First-principles data

rev-vdW-DF2 gives the surface reaction Ru(CH₂CHCHCH₂)(ads) + O(ads) → Ru(ads) + CH₂CHCHCH₂O(ads) on Ru(10-15) (remark: this method missed its lab check; an earlier saddle may be higher) an activation barrier from the separately adsorbed reactants of 2.38 eV.